Computed values

crystal	space group	case	functional	unit-cell parameter a [angstrom]	unit-cell parameter b [angstrom]	c [angstrom]	mass density [g/cm³]	mean nearest-neighbour distance [angstrom]	shortest bond length from Al to its first coordination sphere [angstrom]
In$_{2}$AlAs$_{2}$Sb	Imm2	uniaxially strained by +1.2% along [001]	r2SCAN	4.295	4.326	18.59	5.079	2.609	2.523